{"formula": "rhombohedral BaTiO₃", "sg": "R3m", "case": "Se at the O position", "xc": "r2SCAN", "selenium Bader net charge at a total defect charge of +4 [e]": 0.84, "selenium Bader net charge at a total defect charge of +2 [e]": -0.15, "selenium Bader net charge at a total defect charge of 0 [e]": -1.02}